Calculated properties

[r2SCAN with semicore states] reduced-density amorphous InGaZnO4 (ρ = 5.53 g cm⁻³), O atom (bonded to 1 In, 1 Ga and 1 Zn at 1.83 to 2.06 Å), defect-free, quenched sample 3 (remark: such values missed their lab check; a learned potential made the glass): ¹⁷O quadrupolar coupling constant C_Q = 5.46 MHz
[LAK on r2SCAN geometries] amorphous In-Ga-Zn-O (In:Ga:Zn = 3:1:1), O atom (bonded to 3 In and 1 Ga; 2.86 Å from the defect) at an O vacancy holding one H (charge +1; as H on metal; the missing O was bonded to 2 In and 1 Ga; nearest metals Ga at 1.6 Å, In at 2.2 Å, In at 2.6 Å, In at 3.2 Å and In at 3.6 Å) (remark: such values missed their lab check; a learned potential made the glass): ¹⁷O quadrupolar coupling constant C_Q = -1.79 MHz
[LAK on r2SCAN geometries] amorphous In-Ga-Zn-O (In:Ga:Zn = 1:2:1), O atom (bonded to 2 In and 1 Ga; 2.89 Å from the defect) at an O vacancy (charge 0; the missing O was bonded to 1 In, 1 Ga and 1 Zn; nearest metals Ga at 1.6 Å, Zn at 1.8 Å, In at 2.0 Å, Zn at 3.4 Å and Ga at 3.5 Å) (remark: such values missed their lab check; a learned potential made the glass): ¹⁷O quadrupolar coupling constant C_Q = 4.73 MHz
[r²SCAN] amorphous In-Ga-Zn oxide (In:Ga:Zn = 1:3:2), O atom (bonded to 3 In and 1 Zn at 1.97 to 2.26 Å), defect-free, quenched sample 4 (remark: such values missed their lab check; a learned potential made the glass): ¹⁷O quadrupolar coupling constant C_Q = 2.53 MHz, η_Q = 0.84
[HSE06 on r2SCAN geometries] non-crystalline Ga-Zn oxide of metal composition Ga:Zn = 1:2, O atom (bonded to 1 Ga and 2 Zn at 1.85 to 1.94 Å), defect-free, quenched sample 1 (remark: such values missed their lab check; a learned potential made the glass): ¹⁷O quadrupolar coupling constant C_Q = 5.12 MHz
[r²SCAN] amorphous In-Ga-Zn-O (In:Ga:Zn = 10:1:1), O atom (bonded to 2 In and 1 Ga at 1.90 to 2.17 Å), defect-free, quenched sample 2 (remark: such values missed their lab check; a learned potential made the glass): ¹⁷O quadrupolar coupling constant C_Q = 4.44 MHz, η_Q = 0.48
[r2SCAN with semicore states] amorphous In-Ga-Zn-O (In:Ga:Zn = 4:1:1), O atom (bonded to 4 In at 2.10 to 2.31 Å), defect-free, quenched sample 2 (remark: such values missed their lab check; a learned potential made the glass; the sign means little, as η is near 1): ¹⁷O quadrupolar coupling constant C_Q = -2.33 MHz
[HSE06 on r2SCAN geometries] amorphous In-Ga-Zn-O (In:Ga:Zn = 4:2:3), O atom (bonded to 2 In and 1 Ga at 1.87 to 2.16 Å), defect-free, quenched sample 6 (remark: such values missed their lab check; a learned potential made the glass): ¹⁷O quadrupolar coupling constant C_Q = 4.80 MHz